{"compound": "organosilica glass (SiCOH) with equimolar CH3 and Si (model composition Si22C22O33H66)", "system": "reaction Si-O + HBr → Si-Br + H-O of one molecule with one Si-O bond, for one representative 1.63 Å Si–O bond, attacked Si coordinated by 3 O and 1 C, leaving O by 2 Si, Si–O–Si angle 148°", "method": "PBE0-D3(BJ) on r2SCAN+rVV10 geometries", "remark": "not checked against measurements; the glass is a bond-switching model", "energy of the molecule beside the bond before it reacts (relative to the free gas and the empty glass) [eV]": -0.25}
{"compound": "a-SiCN:H with 39 at.% H (modeled as Si36N22C28H54)", "system": "reaction Si-H + H2O → Si-OH + H2 of one molecule with one Si-H bond, for a single site chosen for its low-energy transition state, bond length 1.49 Å, the Si under attack bound to 1 H, 2 N and 1 C and the departing H to 1 Si", "method": "PBE0-D3(BJ) on r2SCAN+rVV10 geometries", "remark": "not checked against measurements; the glass is a bond-switching model", "energy of the molecule beside the bond before it reacts (relative to the free gas and the empty glass) [eV]": -0.38}